First-principles data

formula  space group  theory  shear sound speed (polycrystalline) [km/s]  θ$_{D}$^el [K]
La6C2BiSb  Fm-3m  SOGGA  2.378  262.8
Sc4NbCo5  P4/mmm  PBEsol  2.982  406.7
Co$_{2}$RhNiMg$_{4}$Sb$_{4}$  I222  MACE-MPA-0 (machine-learned potential)  1.967  247.2
W$_{6}$Si$_{3}$C$_{2}$N  P2  r2SCAN  2.798  397.3
GaAl3AsP2Bi  Cm  PBEsol  2.865  331.8
Na2OsRuF12  C2  SevenNet-0 (machine-learned potential)  1.338  177.5
MgLa2FeSe3S3  R3  MACE-MPA-0 (machine-learned potential)  1.477  176.6
NbNO  I41md  PBEsol  3.446  490.9
AgZnHgGaS2Se2  Cm  PBEsol  1.791  210.2
Na$_{2}$Rb$_{3}$CsAs$_{2}$  P3m1  PBEsol  1.565  156.6
Al$_{3}$Cu$_{3}$Ni$_{3}$Nb$_{2}$Ti  Imm2  r2SCAN  2.990  421.8
BiIn$_{4}$Ag$_{2}$SbTe$_{4}$  C222  PBEsol  1.567  161.6